DFT results

At the RPBE level, the P atom at a Σ9 [11̄0] asymmetric tilt boundary with (111)/(1̄1̄5) boundary planes in fcc Cu (1.00 nm² per solute atom) (remark: the same calculation in r2SCAN missed its lab check) shows an energy change on moving the solute from a substitutional site in bulk Cu to the most stable segregation site of -0.44 eV.